First-principles data

| compound | space group | case | theory | result |
|---|---|---|---|---|
| CdHg2Zn2S5 | R3m | - | AM05 | calculated band gap 0.49 eV |
| Rb2KTlI4 | P2/m | +1.2% [100] uniaxial strain | rev-vdW-DF2 | V/N 46.9 A^3/atom |